When Ni2AsSe2 [P6_3/mmc, #194] is calculated with r2SCAN+rVV10, the magnetic moment is 0.00 μ_B/atom. When GaAu5Pd6 [Immm, #71] is calculated with DFT (r2SCAN), the Fermi-level density of states g(EF) in the presence of SOC is 0.27 per eV per atom. We ran DFT (r2SCAN) on Mn2Ba2S5 [C2/m, #12] and found that its mean Bader atomic volume of barium is 26.8 Å^3, its mean Bader atomic volume of manganese is 11.2 Å^3 and its mean Bader atomic volume of sulfur is 28.7 Å^3. When Rb2Sb4S7 [P2_1/c, #14] is calculated with r2SCAN+rVV10, the E above hull is 6 meV atom⁻¹, the atomisation energy per atom is 3.31 eV atom⁻¹, the mass density is 4.00 g/cm^3 and the ΔEf with SOC is -0.657 eV atom⁻¹. When Sc2CaPo4 [P2/m, #10] is calculated with r2SCAN+rVV10 shifted to the HSE06 gap, the theoretical absorption onset relative to the band gap is 0.82 eV, the direct-transition absorption onset at α = 10 × 10⁴ cm⁻¹ is 1.80 eV, the α_direct at λ = 589 nm is 23 per μm and the photovoltaic efficiency limit of a 0.5 μm film from direct optical transitions is 11.8 %. We ran DFT (r2SCAN) on TaRuSb [F-43m] and found that its mean Bader atomic volume of tantalum is 15.8 Å^3, its mean Bader atomic volume of ruthenium is 20.1 Å^3 and its mean Bader atomic volume of antimony is 22.4 Å^3. We ran DFT (r2SCAN) on PdRhNi2 [I4/mmm, #139] and found that its density of states at the Fermi energy is 1.06 per eV per atom. When Cu5Mg4Sc [P4/mmm, #123] is calculated with DFT (r2SCAN), the imaginary part of the dielectric constant due to interband transitions at 0.5 eV is 116, the imaginary part of the dielectric constant due to interband transitions at 0.75 eV is 41, the imaginary part of the dielectric constant due to interband transitions at 1 eV is 20, the imaginary part of the dielectric constant due to interband transitions at 1.25 eV is 15, the imaginary part of the dielectric constant due to interband transitions at 1.5 eV is 14 and the imaginary part of the dielectric constant due to interband transitions at 2 eV is 12.